Simulation summary

crystal, symmetry, method, volume per atom [Å³ per atom]
YCu6Sb, P4/mmm, GGA-PBEsol, 14.9
ordered Sr₂AsCl₀.₅Br₀.₅, "P2/m, monoclinic", SevenNet-l3i5 (machine-learned potential), 32.8
zinc hafnium oxide Zn₆HfO₈, "Fm-3m, cubic", MACE-MPA-0 (machine-learned potential), 11.2
Sn2Sb2Te5, Cm, r2SCAN meta-GGA, 34.0